Task: estimate the r²SCAN result for BiAlO4 in #65.
Answer: bulk modulus K 195 GPa

Task: estimate the PBEsol+DMFT result for a neutral oxygen vacancy (V_{O}) in Sn4Cu3CaO12 in #204 (periodic cell with 40 atoms).
Answer: maximum PM-phase persistent d-shell moment 0.868 μ_B and instantaneous d-shell moment (maximum over sites) 0.950 μ_B

Task: estimate the HSE result for a neutral nickel vacancy (V_{Ni}) in Ni2Nb in #139 (periodic cell with 27 atoms).
Answer: DOS within ~0.4 eV of EF 0.399 states/eV per atom

Q: What does HSE give for substitutional calcium on the potassium site (Ca_{K}) in ThLi2K2S4 in #12 (1 of 8 replaced) (remark: doubtful: the k-mesh, or the interpolation on it, may be too coarse)?
A: The calculated largest gap near EF is 2.724 eV, the total spin moment ms of the cell is 0.500 μ_B and the highest spin moment of any atom is 0.039 μ_B.